DFT results

Q: What does r2SCAN give for Co at the Σ7 (21-30)[0001] symmetric tilt grain boundary in hcp Ru (one solute atom per 0.61 nm²) (remark: only its sign was checked against measurements; the host has moments that may be an artifact)?
A: The effect of solute on work of separation, per solute atom, Rice-Wang (positive = cohesion-enhancing, negative = embrittling), ground-state solute site on either fracture surface is -0.40 eV and the change in ideal work of separation per area, solute in its most stable free-surface site on either side is -0.11 J m⁻².

Q: What does r2SCAN give for W at the Σ9 symmetric tilt boundary with GB plane (114) and tilt axis [11̄0] in bcc Mo (0.84 nm² per solute atom) (remark: only its sign was checked against measurements)?
A: The effect of solute on work of separation, per solute atom, Rice-Wang (positive = cohesion-enhancing, negative = embrittling), ground-state solute site on either fracture surface is -0.03 eV and the change in ideal work of separation per area, solute in its most stable free-surface site on either side is -0.01 J m⁻².